First-principles data

[PBEsol on HSE06 geometries] Si, substitutional vanadium impurity, charge 0, spin 1/2, about D2d symmetry, nucleus: V with 4 Si at 2.45 to 2.46 Å, part of the defect and with the most spin (remark: transition-metal guests' couplings missed their lab check; the ground state is unsure; not a gapped ground state in this method; sensitive to the k-mesh; the orbital term is left out, and may be large): Fermi contact contribution to the ⁵¹V hyperfine coupling = -32.0 MHz, vanadium-51 axial hyperfine parameter b (with A∥ = a + 2b) = -29.8 MHz